## Li interstitial inside the layer of free-standing monolayer 2H-MoSe₂
HSE06 hybrid DFT results
remark: the defect holds the carrier little better than the perfect sheet does; the same atoms are lower as another defect; such values missed their lab check
transition level ε(-2/-1) measured from the VBM: 2.32 eV
transition level ε(-2/-1) measured down from the CBM: -0.34 eV
(-1/-2) charge transition level relative to the vacuum level: -3.41 eV

## Sb substitutional at the Se site of freestanding single-layer InSe
rev-vdW-DF2 results
remark: such values missed their lab check
transition level ε(0/+1) measured from the VBM: -0.10 eV
transition level ε(0/+1) measured down from the CBM: 1.56 eV
(+1/0) charge transition level relative to the vacuum level: -6.25 eV
transition level ε(-1/0) measured from the VBM: 0.71 eV
transition level ε(-1/0) measured down from the CBM: 0.75 eV
(0/-1) charge transition level relative to the vacuum level: -5.45 eV